First-principles data

compound, symmetry, system, method, remark, formation energy [eV]
GaAl7P8, P3m1, "neutral Al-on-Ga antisite, 64-atom cell, from the pure elements", DFT (PBEsol), -, -0.36
rhombohedral HfAs, R3m, "neutral interstitial Hf, 28-atom host supercell, Hf-rich regime", HSE06 hybrid DFT, doubtful: it includes the strain energy of another functional's geometry, 4.31
tetragonal YGe₂TaO₈, I4̄m2, "neutral Ge-site vacancy (site 2 of 2), supercell size: 36 atoms, reference: pure elements", r2SCAN meta-GGA, -, 10.40
tetragonal LaZnAl₂Si, I4mm, "neutral Si antisite on the Zn site, supercell size: 25 atoms, reference: pure elements", r2SCAN meta-GGA, -, 0.25
rhombohedral Na₂PbCdCl₆, R3, "neutral Na-site vacancy (site 1 of 2), supercell size: 30 atoms, reference: pure elements", HSE06 hybrid DFT, doubtful: it includes the strain energy of another functional's geometry, 4.73
monoclinic La₂HfO₅, C2/c, "neutral O-site vacancy (site 3 of 3), supercell size: 48 atoms, reference: pure elements", r2SCAN+D3(BJ), doubtful: the cell isn't fully relaxed, 6.88
triclinic BiIn₂Sb₃Te₉, P1, "neutral Te-site vacancy (site 7 of 9), supercell size: 30 atoms, reference: pure elements", rVV10, -, 1.22
orthorhombic Sr₆IrRh, Amm2, "neutral Sr-site vacancy (site 2 of 4), supercell size: 24 atoms, reference: pure elements", DFT (PBEsol), -, 2.05
monoclinic PtAu₃, C2/m, "neutral Au-site vacancy (site 2 of 3), 32-atom host supercell, Pt-rich regime", r2SCAN meta-GGA, -, 0.90
cubic VWMoMn, F4̄3m, "neutral Mo-site vacancy, supercell size: 32 atoms, reference: pure elements", DFT-LDA, doubtful: it includes the strain energy of another functional's geometry, 2.69
trigonal MoVTe₄, P3̄m1, "neutral Mo antisite on the Te site (site 3 of 4), supercell size: 36 atoms, reference: pure elements", rVV10, -, 2.90
tetragonal Pd₆NiAg, P4/mmm, "neutral Ni antisite on the Pd site (next to 2 Ag, 2 Ni and 8 Pd), supercell size: 32 atoms, reference: pure elements", r2SCAN meta-GGA, doubtful: it includes the strain energy of another functional's geometry, 0.10